Task: estimate the HSE06 result for Sc replacing Pt (10-fold site) in orthorhombic Pt3Ge2 in Cmcm (1 in 18).
Answer: substitution energy -1.14 eV